Computed values

HISS predicts that trigonal Zr<sub>3</sub>AlCN (P-3m1, #164) has a DOS within ~0.4 eV of E<sub>F</sub> of 0.301 states/eV per atom. r2SCAN meta-GGA predicts that tetragonal Au<sub>2</sub>AgZn (P4/mmm, #123) has a DOS within ~0.4 eV of E<sub>F</sub> of 0.265 states/eV per atom. GGA-PBEsol predicts that monoclinic Hf<sub>6</sub>Al<sub>3</sub>CN<sub>2</sub> (C2/m, #12) has a DOS within ~0.4 eV of E<sub>F</sub> of 0.319 states/eV per atom, a VRH shear modulus G of 99.00 GPa, an E<sub>VRH</sub> of 244.4 GPa, a maximum zone-centre phonon frequency ω<sub>max</sub> of the modelled cell of 645.5 cm⁻¹, a VRH Poisson's ratio of 0.235 and a longitudinal wave speed c<sub>L</sub> in a polycrystal of 5.212 km/s. AM05 predicts that hexagonal NbW<sub>4</sub>MoC<sub>6</sub> (P-6m2, #187) has a DOS within ~0.4 eV of E<sub>F</sub> of 0.271 states/eV per atom. GGA-PBEsol gives tetragonal TiNb<sub>2</sub>Ni<sub>3</sub> (P4/mmm, #123) a DOS within ~0.4 eV of E<sub>F</sub> of 1.039 states/eV per atom and a maximum zone-centre phonon frequency ω<sub>max</sub> of the modelled cell of 314.5 cm⁻¹. HSE06 hybrid DFT gives monoclinic Sr<sub>2</sub>Sn<sub>2</sub>AsP (Pm, #6) a DOS within ~0.4 eV of E<sub>F</sub> of 0.333 states/eV per atom. WC gives orthorhombic Pb<sub>3</sub>CdSn<sub>2</sub>Te<sub>6</sub> (Amm2, #38) a DOS within ~0.4 eV of E<sub>F</sub> of 0.141 states/eV per atom. GGA-PBEsol predicts that tetragonal BeAgAuGeO<sub>4</sub> (I-4, #82) has a DOS within ~0.4 eV of E<sub>F</sub> of 0.340 states/eV per atom and a maximum zone-centre phonon frequency ω<sub>max</sub> of the modelled cell of 770.1 cm⁻¹.